Computed values

Task: estimate the RPBE//r2SCAN+rVV10 result for the etch step (*O)2SiF2 + HF(g) + H2O(g) → (*O)SiF3 + *OH + H2O(g) (HF breaking the Si-O back bond, with H2O as the proton's relay) on F-terminated α-quartz SiO2(0001) (9.7 F/nm²) (supercell cross-section 1.44 nm²) (remark: r2SCAN+rVV10 missed its lab check on barriers; a barrierless path may exist; the saddle may be that of another motion).
Answer: forward barrier from the adsorbed state 1.23 eV, E(TS) − E(separated reactants) 0.99 eV and activation energy of the reverse reaction starting from the adsorbed products 0.86 eV

Q: What does rev-vdW-DF2//r2SCAN+rVV10 give for the etch step (*Ge)(*GeF)GeF2 + HF(g) → (*GeF)GeF3 + *GeH (HF breaking the Ge-Ge back bond; once the site has reacted with 1 F2) on F/Ge(110) at a coverage of one F on every top-layer Ge atom (supercell cross-section 1.36 nm²) (remark: r2SCAN+rVV10 missed its lab check on barriers)?
A: The forward barrier from the adsorbed state is 1.09 eV, the E(TS) − E(separated reactants) is 0.71 eV and the reverse barrier height is 1.04 eV.

Q: What does ωB97M-V//r2SCAN+rVV10 give for the reaction Fe(CO)5 → Fe(CO)4* + CO (neutral ligand's displacement) on β-Si3N4(0001) with 6.0 NH2 and 6.0 NH per nm² (1.50 nm² cell) (remark: not checked against measurements)?
A: The Ea (relative to the adsorbed state) is 1.65 eV, the apparent activation energy (TS relative to the separated reactants) is 1.19 eV, the reverse reaction barrier relative to the adsorbed product state is 0.85 eV and the overall reaction barrier, maximum energy rise from any state to a subsequent state, including product desorption is 1.65 eV.